First-principles data

| Compound | Space group | Case | Method | Computed electronic band gap [eV] |
|---|---|---|---|---|
| monoclinic Bi<sub>2</sub>FInO<sub>4</sub> | C2/m | - | r2SCAN+D3(BJ) | 2.7 |
| Pd2AgAs | Fm-3m | on the lattice of Pd2AgSb | HSE06 | 0.0 |
| trigonal ordered Ga<sub>2.5</sub>Al<sub>0.5</sub>NP<sub>2</sub> | P3m1 | -1.6% biaxial strain parallel to (11-20) | PBEsol | 0.0 |
| rhombohedral GaHRb | R-3m | - | r2SCAN | 0.0 |
| tetragonal PdPt<sub>2</sub>Sn | P4/mmm | - | PBEsol+DMFT | 0.0 |
| cubic Cd<sub>4</sub>Mo | Im-3m | using the MoIn<sub>4</sub> cell parameters | HISS | 0.0 |
| CsK4H5 | C2/m | -0.5% biaxial strain in the (001) plane | mBJ | 5.3 |
| tetragonal Cd<sub>3</sub>SnTe<sub>4</sub> | I-42m | using the Zn<sub>3</sub>SnTe<sub>4</sub> cell parameters | B1WC | 1.0 |